With DFT (r2SCAN), we obtain for the (001) surface of Y2Ni2Ga [Immm] (ending in Y over Ni2Ga) a scalar surface stress ½ Tr f (positive if tensile) of 3.1 N/m.
With DFT (r2SCAN), we obtain for the (20-1) surface plane of NbP2 [C2/m] (P termination above P and Nb) a scalar surface stress ½ Tr f (positive if tensile) of 0.4 N/m.
With DFT (r2SCAN), we obtain for the (001) surface plane of orthorhombic BaSi2 [Pnma] (Ba termination above 2 Si) a scalar surface stress ½ Tr f (positive if tensile) of 0.2 N/m.
Calculations on the (10-10) surface plane of Al2WO6 [P-31m] (AlO2 termination above WO2) with DFT (r2SCAN) yield a scalar surface stress ½ Tr f (positive if tensile) of 1.7 N/m.
Calculations on the (100) surface of Zr4Co2In4Sn [P2/m] (ending in half a plane of Sn over In) with DFT (r2SCAN) yield a scalar surface stress ½ Tr f (positive if tensile) of 1.8 N/m.
Calculations on the (011) surface of Ba3CaSn2 [Ibam] (ending in Sn over Ba) with DFT (r2SCAN) yield a scalar surface stress ½ Tr f (positive if tensile) of 0.3 N/m.
With DFT (r2SCAN), we obtain for the (101) surface of La2Te4O11 [C2/c] (ending in Te over O) a scalar surface stress ½ Tr f (positive if tensile) of 0.2 N/m.
Calculations on the (001) surface plane of DyAgSe2 [P212121] (Se termination above DyAg, Se and Se) with DFT (r2SCAN) (remark: 4f levels left out) yield a scalar surface stress ½ Tr f (positive if tensile) of 0.6 N/m.
With DFT (r2SCAN), we obtain for the (110) surface of Cd2OSe [I-42d] (ending in Cd over OSe) a scalar surface stress ½ Tr f (positive if tensile) of -0.1 N/m.
With DFT (r2SCAN), we obtain for the (210) surface of cubic SrMoO3 [Pm-3m] (ending in half a plane of SrO over MoO2) a scalar surface stress ½ Tr f (positive if tensile) of 1.3 N/m.
Calculations on the (110) surface plane of Eu5Pb3 [I4/mcm] (half a plane of Eu2Pb2 termination above 2 Eu) with DFT (r2SCAN) yield a scalar surface stress ½ Tr f (positive if tensile) of 0.1 N/m.
With r²SCAN+rVV10, we obtain for the (100) surface plane of SO3 [P21/c] (half a plane of O termination above half a plane of S, half a plane of O, half a plane of S, half a plane of O and 2 O) a scalar surface stress ½ Tr f (positive if tensile) of 0.0 N/m.
With DFT (r2SCAN), we obtain for the (001) surface plane of Ni9AlB8 [Cmcm] (half a plane of Ni termination above 2 B) a scalar surface stress ½ Tr f (positive if tensile) of 4.0 N/m.
With r²SCAN+rVV10, we obtain for the (001) surface plane of ThSe2 [Pnma] (Se termination above Th) a scalar surface stress ½ Tr f (positive if tensile) of 0.3 N/m.
With DFT (r2SCAN), we obtain for the (110) surface plane of L12 NiPt3 (half a plane of NiPt termination above 2 Pt) a scalar surface stress ½ Tr f (positive if tensile) of 2.6 N/m.
Calculations on the (101) surface of SnTe [Pnma] (ending in Sn over Sn) with r²SCAN+rVV10 yield a scalar surface stress ½ Tr f (positive if tensile) of 0.6 N/m.
With DFT (r2SCAN), we obtain for the (010) surface plane of Ni3Ge4 [C2/m] (Ni3Ge4 termination above Ni3Ge4) a scalar surface stress ½ Tr f (positive if tensile) of 1.6 N/m.
Calculations on the (010) surface of Ta2P [Pnnm] (ending in Ta over TaP) with DFT (r2SCAN) yield a scalar surface stress ½ Tr f (positive if tensile) of 2.1 N/m.
With DFT (r2SCAN), we obtain for the (001) surface plane of Ti2MoC3 [Pnma] (half a plane of Ti2C2 termination above Mo) a scalar surface stress ½ Tr f (positive if tensile) of 1.3 N/m.
With DFT (r2SCAN), we obtain for the (001) surface of SrYBS4 [P21/m] (ending in Sr over S) a scalar surface stress ½ Tr f (positive if tensile) of 0.5 N/m.
With DFT (r2SCAN), we obtain for the (130) surface plane of BaAgScSe2S [Cmcm] (Ag termination above BaS) a scalar surface stress ½ Tr f (positive if tensile) of 0.7 N/m.
With r²SCAN+rVV10, we obtain for the (10-2) surface of BaBi2 [P21/m] (ending in Bi over BaBi) a scalar surface stress ½ Tr f (positive if tensile) of 0.6 N/m.
With DFT (r2SCAN), we obtain for the (101) surface of MgCd [Pmma] (ending in Mg over Cd) a scalar surface stress ½ Tr f (positive if tensile) of 1.1 N/m.
Calculations on the (100) surface plane of Heusler Co2TaGa (half a plane of Co termination above TaGa) with DFT (r2SCAN) yield a scalar surface stress ½ Tr f (positive if tensile) of 3.5 N/m.